TASK run on PdAg8 (space group I4/mmm), neutral Ag vacancy (next to 10 Ag and 2 Pd), 27-atom cell finished: N(E) within ~0.4 eV of EF = 0.218 states/eV per atom
HSE run on W₃Si₅C₈ (space group #6), N(C) (site 6 of 8), substituted fraction x = 1/16 (remark: doubtful: the cells may differ in a second way, such as a distortion that only some of them made, so their differences needn't come from the stated change) finished: N(E) within ~0.4 eV of EF = 0.143 states/eV per atom
GGA-PBEsol run on Pt₃SrSi₂ (space group #194), Au(Pt) (7-fold site), substituted fraction x = 1/18 (remark: doubtful) finished: N(E) within ~0.4 eV of EF = 0.389 states/eV per atom
GGA-PBEsol run on In₂Rh₃Y₃ (space group #193) finished: N(E) within ~0.4 eV of EF = 0.657 states/eV per atom
GGA-PBEsol run on rock salt InN finished: N(E) within ~0.4 eV of EF = 0.187 states/eV per atom
r²SCAN+rVV10 run on Ba2Ta5Nb3O12 (space group Fmmm) finished: N(E) within ~0.4 eV of EF = 0.195 states/eV per atom
MVS run on TiAl3 (space group P63/mmc), neutral Al vacancy, 48-atom cell finished: N(E) within ~0.4 eV of EF = 0.478 states/eV per atom
GGA-PBEsol run on CuYSi (space group #47), neutral Bᵢ, 24-atom supercell finished: N(E) within ~0.4 eV of EF = 0.488 states/eV per atom